Computed values

CsKH2O2 in P1 / SevenNet-0 (machine-learned potential) (remark: doubtful: the cell and its end members may not have kept one structure) / ΔE_mix vs. Cmc21 CsHO and Cmc21 KHO 27.26 meV/atom